DFT results

wurtzite AlN (P63mc), Sc on Al's site next to a vacancy of N, charge -1, spin 1, about Cs symmetry, nucleus: Sc with 3 N at 2.11 to 2.16 Å, part of the defect and with the most spin by DD-PBE0 on HSE06 geometries (remark: not checked against measurements) → ⁴⁵Sc quadrupolar coupling constant C$_Q$ 12.5 MHz
wurtzite GaN, B atom occupying a Ga lattice site complexed with a Sc atom occupying a Ga lattice site, charge +1, spin 1/2, about Cs symmetry, nucleus: Sc with 4 N at 2.05 to 2.16 Å, part of the defect, 3.17 Å from the atom with the most spin by DD-PBE0 on HSE06 geometries (remark: not checked against measurements) → ⁴⁵Sc quadrupolar coupling constant C$_Q$ -11.3 MHz
HfO2 (Pca21), Sc on Hf's site, charge 0, spin 1/2, about C1 symmetry, nucleus: Sc with 7 O at 2.11 to 2.31 Å, part of the defect, 2.16 Å from the atom with the most spin by DFT-HSE06 (remark: not checked against measurements; a lower, rearranged state exists; the electron may be partly the host's own) → ⁴⁵Sc quadrupolar coupling constant C$_Q$ 9.69 MHz, EFG asymmetry parameter η 0.72
monoclinic ZrO$_2$ (P2$_1$/c, no. 14), Sc atom occupying a Zr lattice site, charge 0, spin 1/2, about C1 symmetry, nucleus: Sc with 7 O at 2.06 to 2.35 Å, part of the defect, 2.2 Å from the atom with the most spin by DFT-HSE06 (remark: not checked against measurements; a lower, rearranged state exists) → ⁴⁵Sc quadrupolar coupling constant C$_Q$ -13.2 MHz, EFG asymmetry parameter η 0.14
4H-SiC (P6$_3$mc, no. 186), Be atom occupying a Si lattice site complexed with a Sc atom occupying a Si lattice site, 4H polytype, charge 0, spin 1/2, on the quasi-cubic site of Si and the quasi-cubic site of Si, about C1 symmetry, nucleus: Sc with 5 C at 2.12 to 2.91 Å, part of the defect, 3.79 Å from the atom with the most spin by PBEsol on HSE06 geometries (remark: not checked against measurements; the sign means little, as η is near 1) → ⁴⁵Sc quadrupolar coupling constant C$_Q$ -6.43 MHz
sinoite (Si$_2$N$_2$O), Sc atom occupying a Si lattice site, charge 0, spin 1/2, about C1 symmetry, nucleus: Sc with 1 O at 1.87 Å and 4 N at 1.98 to 2.86 Å, part of the defect, 2.19 Å from the atom with the most spin by r2SCAN on HSE06 geometries (remark: not checked against measurements) → ⁴⁵Sc quadrupolar coupling constant C$_Q$ -52.8 MHz